Mo2 S6 W1 (Cm), 2D sheet, 2-layer slab by PBE+D3(BJ) (remark: doubtful) => ionization potential 5.36 eV
ordered PbS0.4Se0.4Te0.2 (11-20) (R-3m), 4.3 Å thick layer by DFT-PBEsol => ionization potential 4.75 eV
Cd2 S1 Te2 Zn1 (010) (Cm), 8.8 Å thick layer by DFT (LDA) => ionization potential 5.74 eV
ordered Sc0.75Al0.25N (010) (C2/m), 7.7 Å thick layer by optB88-vdW => ionization potential 3.39 eV
Br4 Pb1 Sn1, 2D sheet by DFT-PBE => ionization potential 6.54 eV
corundum-type gallium(III) oxide (0001), 9.1 Å thick layer by DFT-PBE => ionization potential 6.84 eV
Al1 As3 Ga1 In1 (11-20) (P3m1), 4.1 Å thick layer by PBE+D3(BJ) => ionization potential 5.29 eV
In1 Sb1 Se1 Te2 (R3m), 2D sheet, 1-layer by LDA+SOC (remark: doubtful) => ionization potential 4.68 eV
GeSiN2O (Cm), (010) surface, 4.5 Å film by r²SCAN+rVV10 => ionization potential 6.53 eV
ordered Ga0.8Al0.2P0.4As0.6 (11-20) (R3m), 5.9 Å thick layer by DFT-r2SCAN => ionization potential 5.41 eV
rock-salt barium telluride (110), 9.8 Å thick layer by DFT-PBEsol => ionization potential 4.05 eV [experiment: BaTe (cubic, Fm-3m): ionisation energy 4.8 eV (298 K, photoelectric threshold)]
Bi3 Sb1 Te6 (Cm), 2D sheet, 2-layer slab by DFT-r2SCAN (remark: doubtful) => ionization potential 5.06 eV
rock-salt potassium fluoride (001), 10.8 Å thick layer by PBE+D3 => ionization potential 5.90 eV [experiment: KF (Fm-3m): ionisation energy 10.44 eV (photoelectric threshold)]
3R-MoTe2 (R3m), sheet, 3 layers by rVV10 (remark: doubtful) => ionization potential 4.94 eV [experiment: MoTe2 (P63/mmc): ionisation energy 4.9 eV ((0001) face, photoemission)]
alpha-sodium aluminate (11-20), 5.7 Å thick layer by optB86b-vdW => ionization potential 5.77 eV
K2S (Fm-3m), (111) surface, 4.3 Å film by HSEsol => ionization potential 3.77 eV